Simulation summary

crystal & space group & case & theory & result & measured \\
\hline
MgS3Zn2 & Cmc2_1 & - & r2SCANh & net moment 0.00 μB/atom & - \\
BaO5Zr2 & Pnma & - & HSE06 with spin-orbit coupling where it matters, at 300 K & density-of-states mass of the electrons in HSE06 3.89 mₑ & - \\
Ni8Zn & P-1 & - & r2SCAN+rVV10 & shear modulus 100 GPa; Young's modulus 258 GPa & - \\
CsCl-type AlSc & - & - & r2SCAN+rVV10 & net moment 0.00 μB/atom & - \\
lanthanum monogermanide & Pnma & - & r²SCAN & surface energy of the lowest termination of the easiest face 0.78 J/m²; work function of the lowest termination of the easiest face 2.65 eV & - \\
Bi2GeTe4 & R-3m & - & r2SCANh & calculated band gap 1.19 eV & band gap 0.18 eV \\
InMg2N4P & Pc & - & r²SCAN & shear modulus 82 GPa; Young's modulus 208 GPa & - \\
InAl26P27 & F-43m & - & B3LYP & calculated band gap with spin-orbit coupling 2.95 eV; density 2.40 g/cm³; energy above competing phases 4 meV/atom & - \\
Hf2ZrN4 & Pnma & - & r²SCAN & volume 11.6 Å³/atom & - \\
GeInSe3 & P-31m & - & r2SCAN+rVV10 & energy of formation -0.52 eV/atom & - \\
GaNi2Y2(001) & Immm & - & r²SCAN & adsorption energy of H by r2SCAN -0.58 eV; adsorption energy of N by r2SCAN -1.72 eV; adsorption energy of H less that of N by r2SCAN 1.13 eV & - \\
metallic lithium & Fm-3m & spin-restricted & r²SCAN & density 0.55 g/cm³; cohesive energy 1.58 eV/atom; states at Fermi level 0.466 per eV per atom & Li (Im-3m): cohesive energy 39 kcal/mol (at 0 K); Li (ccp, Fm-3m): density 0.5445 g/cm³ (78 K) \\
InSbSe3 & Pnma & - & r2SCAN+rVV10 & net moment 0.00 μB/atom & - \\
CoMoTi4 & Cmmm & - & r²SCAN & elongation of the equilibrium shape 1.02; flatness of the equilibrium shape 1.15; mean surface energy of the equilibrium shape 2.074 J/m²; formation energy of a 5 nm particle 0.136 eV per atom; sphericity of the equilibrium shape 0.95 & - \\
Al2TiZn(101) & P4/mmm & - & r2SCAN+rVV10 & work function 4.15 eV & - \\
Hf5N2(112) & C2/c & - & DFT-LDA & surface energy 2.27 J/m2 & - \\